Relaxed structures from a DFT study of these cases:
- C on O's site with added H near the interface of amorphous HfO2 on amorphous InGaZnO4
- C on O's site near the interface of amorphous HfO2 on amorphous InGaZnO4

They can include metastable forms and reference structures, such as a clean host or a free molecule. Learned potentials proposed many of the starting structures, and made any amorphous part.

A periodic cell (Ga20Hf40In20O160Zn20), relaxed in r2SCAN:
260
Lattice="11 0 0 0 11 0 0 0 26.3517" pbc="T T T"
O 7.969 1.106 0.019
O 6.15 8.422 0.028
In 1.923 9.414 0.107
O 5.335 0.09 0.415
O 3.566 8.162 0.645
Ga 0.917 4.374 0.7
O 10.473 5.609 0.738
O 0.722 7.818 0.817
In 9.659 2.187 0.865
Zn 5.181 2.042 1.056
O 9.167 7.612 1.534
O 7.654 9.815 1.537
O 4.353 4.83 1.685
O 7.342 5.722 1.701
Zn 7.168 7.756 1.688
In 4.949 9.536 1.746
O 0.775 10.289 1.692
In 1.924 1.115 1.792
In 9.732 9.743 1.846
O 0.7 2.83 1.867
Zn 7.253 0.667 2.029
Ga 9.149 5.655 2.072
O 1.737 5.311 2.167
In 3.623 6.669 2.249
O 3.715 2.091 2.326
O 6.64 2.535 2.317
Ga 0.65 6.843 2.328
O 9.327 3.812 2.538
Zn 6.094 4.405 2.453
O 3.206 10.428 2.497
O 9.251 0.97 2.621
O 5.366 7.734 2.856
Zn 3.234 3.845 2.975
O 2.001 7.817 3.165
O 5.91 10.758 3.303
O 10.396 6.118 3.512
Ga 1.68 9.802 3.494
Zn 8.151 2.632 3.574
Zn 4.222 0.66 3.749
In 0.193 3.981 3.691
O 10.456 9.399 3.836
O 1.239 0.71 3.889
O 5.829 4.977 4.244
In 10.257 0.429 4.629
O 2.108 3.699 4.568
O 7.601 8.293 4.554
Ga 6.965 10.015 4.619
O 3.502 6.231 4.922
In 5.855 7.013 4.873
In 9.779 7.711 5.042
O 2.717 9.451 5.043
O 8.274 0.238 5.149
Ga 2.346 7.621 5.082
O 10.493 2.693 5.2
O 3.796 1.39 5.395
O 7.718 3.048 5.378
In 1.787 1.735 5.737
Ga 6.41 4.24 5.814
O 0.705 7.93 5.778
O 6.027 10.598 6.134
O 9.337 6.173 6.227
In 3.013 4.672 6.332
O 0.425 0.223 6.483
Ga 9.227 3.11 6.485
O 4.919 7.966 6.523
Zn 5.149 1.595 6.619
O 6.705 5.852 6.59
Zn 1.49 9.544 6.676
O 5.011 3.581 6.865
Ga 7.741 0.345 6.975
Ga 4.843 9.629 7.226
O 1.234 5.62 7.302
O 2.066 3.005 7.363
O 9.231 1.556 7.518
O 3.184 10.206 7.72
Ga 8.46 5.928 7.766
Zn 5.404 6.655 7.836
O 8.685 9.963 7.762
O 6.603 1.538 7.886
O 8.548 4.059 7.912
O 1.418 6.938 8.071
O 3.978 5.426 8.302
In 10.478 10.974 8.489
O 0.723 9.231 8.576
Ga 4.906 3.896 8.832
O 7.145 6.928 8.835
O 5.823 9.89 8.772
Zn 2.143 2.147 9.039
Zn 2.06 5.313 8.97
O 9.91 6.153 9.169
In 8.292 2.411 9.29
In 7.628 8.96 9.255
Zn 5.481 0.741 9.419
Ga 10.978 7.73 9.421
Ga 2.427 9.846 9.373
O 4.121 2.359 9.466
O 1.429 0.417 9.601
O 6.116 4.409 10.116
O 9.659 0.963 10.22
O 3.427 8.468 10.199
O 9.457 8.651 10.222
O 6.815 1.57 10.62
O 2.398 5.3 10.739
O 4.127 10.973 10.72
Ga 9.559 5.426 10.795
In 6.423 6.418 10.802
O 8.743 3.739 10.897
O 1.595 2.525 10.973
O 1.021 7.77 11.003
O 6.431 8.584 11.066
Zn 0.39 0.821 11.306
Ga 2.755 7.035 11.284
Ga 4.732 9.312 11.277
In 3.565 1.755 11.577
Zn 6.799 3.296 11.716
In 7.973 0.219 11.804
O 8.279 6.354 11.754
O 4.572 6.516 11.765
Ga 1.699 4.102 11.924
O 10.912 4.951 11.976
In 8.799 8.489 12.288
O 3.607 3.625 12.47
O 0.41 10.162 12.464
In 9.621 3.216 12.758
Ga 0.947 8.466 12.823
Ga 4.552 5.093 12.881
O 7.875 2.072 13.028
O 4.12 9.032 13.012
O 10.858 1.661 13.147
O 6.317 4.553 13.232
O 2.137 6.886 13.18
O 6.346 10.892 13.295
O 2.762 1.052 13.373
O 10.443 7.545 13.403
O 1.266 3.968 13.768
Zn 7.793 6.051 13.847
O 7.469 7.916 13.79
Zn 10.265 10.815 13.82
Zn 5.943 9.011 13.876
O 9.39 4.746 14.126
Hf 0.263 5.825 14.111
Zn 3.264 10.356 14.114
Hf 1.466 2.073 14.502
Hf 7.082 1.09 14.716
O 4.334 5.659 14.678
O 1.811 8.944 14.694
O 8.819 0.038 15.105
Hf 3.186 7.426 15.09
O 5.486 2.406 15.236
Hf 5.7 4.396 15.447
O 0.545 0.347 15.461
O 4.92 8.415 15.525
O 1.749 6.011 15.635
O 8.341 2.536 15.77
O 7.37 5.375 15.78
O 0.04 2.81 15.946
O 10.311 6.084 15.938
O 2.796 2.648 15.954
O 3.185 10.863 16.039
O 5.961 10.973 16.027
Hf 9.234 4.352 16.228
Hf 9.839 1.224 16.441
Hf 4.438 1.302 16.651
Hf 1.352 9.825 16.657
O 7.619 7.913 16.935
O 2.553 7.999 17.085
O 10.899 8.334 17.135
Hf 6.058 9.187 17.065
O 5.42 4.508 17.402
Hf 0.757 6.519 17.357
Hf 1.733 3.343 17.556
O 10.944 4.415 17.67
O 10.288 10.664 17.71
O 8.361 4.687 18.019
O 5.902 1.67 18.083
Hf 6.857 6.195 18.116
O 5.238 7.607 18.127
Hf 9.096 8.772 18.109
O 9.338 2.022 18.272
O 3.473 2.356 18.347
O 7.597 10.171 18.329
O 2.152 10.341 18.398
O 2.182 5.213 18.501
O 4.92 10.198 18.562
O 0.985 1.977 18.747
Hf 3.585 8.62 19.012
Hf 5.283 3.375 19.162
O 8.221 7.252 19.247
Hf 9.853 3.8 19.283
O 10.697 6.278 19.3
Hf 9.934 0.497 19.596
Hf 6.36 0.398 19.685
Hf 2.618 0.889 19.719
O 1.77 7.852 19.696
O 5.959 5.398 19.787
O 10.094 9.165 19.892
O 6.89 2.645 20.21
Hf 1.471 5.851 20.331
O 4.625 1.39 20.411
O 8.729 4.837 20.552
O 8.233 0.183 20.665
O 0.657 0.259 20.675
O 9.794 2.248 20.742
O 0.476 4.143 20.679
O 4.346 7.743 20.732
O 3.052 10.023 20.654
O 4.166 3.988 20.754
Hf 9.38 6.734 20.875
Hf 0.884 9.196 21.052
O 2.333 2.128 21.354
Hf 4.734 5.845 21.549
O 6.076 10.08 21.455
O 0.249 7.148 21.738
Hf 7.55 3.717 21.764
O 8.047 7.965 21.824
Hf 0.449 2.381 21.854
O 2.612 6.03 21.988
Hf 4.175 2.448 22.243
Hf 4.253 9.386 22.256
Hf 8.014 9.964 22.306
O 6.529 5.353 22.416
O 10.167 9.678 22.502
O 2.188 8.754 22.623
O 4.095 0.371 22.837
O 9.025 5.771 22.804
O 6.205 2.536 22.877
O 8.764 3.043 23.224
O 4.215 4.394 23.178
O 5.231 7.5 23.177
O 0.676 0.95 23.41
Hf 7.399 6.941 23.439
O 0.463 3.558 23.48
Hf 1.575 7.038 23.47
O 8.629 0.306 23.872
O 7.406 8.917 24.049
O 3.249 2.285 24.193
Hf 9.74 4.55 24.337
Hf 10.478 10.536 24.32
O 6.247 0.324 24.465
Hf 7.375 2.063 24.542
O 4.005 9.474 24.543
O 0.065 6.182 24.552
O 2.996 6.445 24.805
O 0.656 8.783 24.814
Hf 4.271 0.516 24.855
Hf 1.234 2.18 24.948
Hf 4.074 4.269 25.09
O 8.454 6.454 25.183
Hf 4.614 7.617 25.19
O 5.518 5.756 25.402
O 5.424 2.752 25.604
O 8.186 3.734 25.56
O 10.744 3.403 25.837
Hf 7.317 10.106 25.754
O 10.898 0.884 25.883
Hf 10.179 7.467 25.919
O 9.374 9.444 25.859
O 2.293 3.797 25.98
O 2.498 0.524 26.052
Zn 7.168 5.221 26.181
